First-principles data

Compound	Symmetry	Method	Remark	mh* (harmonic average over directions) [mₑ]
monoclinic InScN2	#8	r2SCAN meta-GGA	-	0.733
Sr2HfZrO6	C2/m	DFT (PBE)	doubtful	2.250